Simulation summary

Crystal  System  Functional  Remark  E_rem, lowest value among the sites found, any ligands sourced from the surface [eV]
Ge(100)-(2×1), with one H on each dimer atom, after adsorbing 6.3 O per nm²  removal of one surface atom as GeO(g), 1.28 nm² cell  HSE06//r2SCAN+rVV10  not checked against measurements; a rebuilt layer, which a real surface needn't reach; an upper bound  3.77